At the HSE level, P in place of Ge or Si at the interface of NiSi0.5Ge0.5(010) on Si0.5Ge0.5(001) (1.62×10¹⁴ per cm²) (remark: an idealized interface; the same calculation in r2SCAN failed its lab check) shows an n-type Schottky barrier height of 0.71 eV and a ΦBp of 0.21 eV.

At the r²SCAN level, an Y contact on AlGaSb2 (110) shows an interface energy E_int of -2.36 J/m².

At the r²SCAN level, interfacial B on Si lattice sites at the Al(001)/Si(001) contact (sheet concentration of 1.69×10¹⁴ atoms/cm²) (remark: a lone dopant may differ; an idealized interface; this method failed its lab check) shows an n-type Schottky barrier height of 0.69 eV and a ΦBp of 0.09 eV.

According to r²SCAN, a Ru contact on Si (111) has an interface energy E_int of -0.34 J/m².

According to r²SCAN, ScB12 on AlP(110) has an interface energy E_int of 1.72 J/m².

At the r2SCAN+rVV10 level, I-42d CuInSe2(101) on I-42d AgGaSe2(101) shows an ideal work of separation of 1.07 J/m², a d_min across the interface of 2.42 Å and a dipole-induced energy shift at the interface of -0.07 eV.

At the r2SCAN+rVV10 level, tetragonal WO3 (001) grown on cubic C (100) shows a minimum atom–atom distance between film and substrate of 1.26 Å.

At the r2SCAN+rVV10 level, F-43m ZnTe(110) on R-3 CaSnO3(01-12) shows a work of separation W_sep of 0.55 J/m², a minimum atom–atom distance between film and substrate of 1.98 Å and a dipole-induced potential shift at the interface of 1.18 eV.

According to r²SCAN, a NbTa gate electrode on HfSiO4 (remark: a learned potential made the glass; this method failed a lab check: effective work function on HfO₂) has an effective gate work function φm,eff of 4.131 eV.

At the r2SCAN+rVV10 with HSE06 band edges level, R-3m YOF(0001) on Fdd2 PtF4(110) shows a valence band offset Ev(YOF) − Ev(PtF4) of 0.58 eV and a conduction band offset Ec(YOF) − Ec(PtF4) of 3.94 eV.

According to r2SCAN+rVV10 with HSE06 band edges, 1L-ZrSe2/1L-MoSe2 (remark: this method failed a lab check: barrier for holes) has a valence band offset Ev(MoSe2) − Ev(ZrSe2) of 0.334 eV.

At the r2SCAN+rVV10 level, monoclinic Hf2Te (100) grown on orthorhombic NiGe (001) shows a work of separation W_sep of 2.09 J/m², a minimum atom–atom distance between film and substrate of 2.63 Å and a Φ(Hf2Te) − Φ(NiGe) of -0.44 eV.

According to r2SCAN+rVV10, an Ag (111)/LiTaO3 (10−10) stack (remark: this method failed a lab check: a work of adhesion's change between two substrates) has a work of separation W_sep of 0.62 J/m², a Wad (capped at 2γ_metal) of 0.62 J/m² and a Young's contact angle of 120 °.

According to r2SCAN+rVV10 with HSE06 band edges, P21/c As2Se3(010) on P63mc InN(11-20) has a valence band offset Ev(As2Se3) − Ev(InN) of 0.94 eV and a conduction band offset Ec(As2Se3) − Ec(InN) of 2.22 eV.

According to r2SCAN+rVV10, TiSi2 (111) (Fddd) grown on cubic perovskite KTaO3 (110) has a minimum atom–atom distance between film and substrate of 1.68 Å and a dipole-induced potential shift at the interface of 0.63 eV.

At the r2SCAN with HSE06 band edges level, a TaPd2 contact on diamond (110) (remark: this method failed its lab check) shows an electron injection barrier of 4.22 eV and a hole injection barrier of 1.08 eV.

According to r2SCAN+rVV10 with HSE06 band edges, orthorhombic BeSiN2 (010) on cubic Ca3BiN (110) has a valence band offset Ev(BeSiN2) − Ev(Ca3BiN) of -3.53 eV and a conduction band offset Ec(BeSiN2) − Ec(Ca3BiN) of 2.26 eV.

According to r2SCAN+rVV10 with HSE06 band edges, tetragonal TaRu (110)/palmierite-type Ba3P2O8 (01-15) (remark: this method failed a lab check: a barrier's change between two metals on one substrate) has an electron injection barrier of 1.90 eV and a hole injection barrier of 5.15 eV.

At the r²SCAN level, Hf2Pd on Ge(001) shows an interface energy E_int of 0.40 J/m².

At the r2SCAN with HSE06 band edges level, a ReO3 contact on ZnO (10-10) (remark: this method failed its lab check) shows an electron injection barrier of 0.83 eV and a hole injection barrier of 1.67 eV.

According to r2SCAN+rVV10, a CuZn (110)/baddeleyite-structured ZrO2 (111) stack has an equilibrium interfacial distance d0 of 1.93 Å.

At the r2SCAN+rVV10 level, Fm-3m Th(110) on C2/m BiSe2(100) (remark: this method failed a lab check: work of separation) shows a work of separation W_sep of 2.97 J/m².

At the r²SCAN level, Er dopant on the interfacial Ni site of the NiSi(010)/Si(001) contact (sheet concentration of 1.69×10¹⁴ atoms/cm²) (remark: another sort of site lies lower; a lone dopant may differ; an idealized interface; this method failed its lab check) shows an energy change on moving the impurity from the main interface site to the Si site in the bulk of NiSi of 0.51 eV.

At the r2SCAN+rVV10 level, a K (110)/Ta2C (01−12) stack shows a work of separation W_sep of 0.95 J/m², a Wad (capped at 2γ_metal) of 0.26 J/m², a Young's contact angle of 0 ° and an equilibrium interfacial distance d0 of 2.60 Å.

At the r2SCAN+rVV10 with HSE06 band edges level, NaCl-type NaI (100) on cubic CdSe (110) shows a valence band offset Ev(NaI) − Ev(CdSe) of -0.65 eV and a conduction band offset Ec(NaI) − Ec(CdSe) of 2.43 eV.

At the a dielectric-dependent hybrid + SOC level, the β-Ga1.5Al0.5O3/β-In0.5Al1.5O3 heterojunction, coherently strained to (−201)-oriented β-Ga2O3 (remark: this method failed a lab check: barrier for holes) shows a valence band offset Ev(β-Ga1.5Al0.5O3) − Ev(β-In0.5Al1.5O3) of 0.066 eV.

At the r2SCAN+rVV10 level, tetragonal TiAlN2 (001) [rock salt (100)] grown on monoclinic BiS2 (10-1) shows a minimum atom–atom distance between film and substrate of 2.25 Å and a dipole-induced potential shift at the interface of -3.85 eV.

According to r2SCAN+rVV10, hexagonal CuScO2 (10-10) grown on trigonal HfS2 (0001) has a work of separation W_sep of 0.33 J/m², a minimum atom–atom distance between film and substrate of 2.92 Å and a dipole-induced potential shift at the interface of -0.13 eV.

At the r2SCAN+rVV10 level, trigonal Ni2In3 (0001) grown on rhombohedral Sb2Te3 (0001) shows a minimum atom–atom distance between film and substrate of 2.94 Å and a dipole-induced potential shift at the interface of -0.15 eV.

According to r2SCAN+rVV10, cubic BeS (110) grown on orthorhombic MoO3 (100) has a work of separation W_sep of 0.09 J/m², a minimum atom–atom distance between film and substrate of 1.67 Å and a dipole-induced potential shift at the interface of 0.07 eV.

According to r2SCAN+rVV10, rhombohedral Al2O3 (01-12) grown on orthorhombic NiSi (001) (remark: an idealized interface; this method failed its lab check) has a relaxed-ion interfacial 1/C of -0.8 m²/F and a ΔEOT in the static (relaxed-ion) limit of -0.3 Å.

At the r2SCAN+rVV10 level, hexagonal Cr2AlC (0001) grown on cubic MgAl2O4 (111) shows a minimum atom–atom distance between film and substrate of 2.04 Å and a dipole-induced potential shift at the interface of 4.51 eV.